First-principles data

With vdW-DF-C09, we obtain for WS2O in P4/mmm an atomic volume of 20.7 Å^3/atom.

With hybrid DFT (HSE06), we obtain for a NbMo8(110) slab in No. 139 (20.0 Å thick) (remark: doubtful: it includes the strain energy of another functional's geometry) a specific surface energy of 3.31 J m⁻².